Simulation summary

Compound  Symmetry  System  Theory  Remark  Result  measured
ordered Mg0.25Cd0.75O  Pm-3m, cubic  -  PET-MAD-S 1.6 (machine-learned potential)  -  shear modulus (Hill average) 61.92 GPa; Young's modulus (Hill average) 163.0 GPa; Poisson's ratio (Hill average) 0.316; longitudinal speed of sound in a polycrystal 5.673 km/s; transverse speed of sound in a polycrystal 2.942 km/s; elastic Debye temperature 424.2 K  -
SnC  P3m1, trigonal  carbon-site nitrogen (N(C)) (site 1 of 3), 8.33% N doping  GGA-PBEsol  -  density of states within about 0.4 eV of the Fermi level 0.146 states/eV per atom  -
Ta3VO10  Amm2, orthorhombic  oxygen-site nitrogen (N(O)) (site 2 of 6), 5% N doping  GGA-PBE  doubtful  theoretical widest gap near the Fermi level 0.763 eV  -
zinc-blende SiGe  F-43m  -  HSE06@PBE  -  theoretical band gap 1.10 eV  Si0.5Ge0.5 (alloy, amorphous): optical gap 1.45 eV (film, hydrogenated a-Si,Ge:H, about 50 at.% Ge, glow discharge, Tauc plot)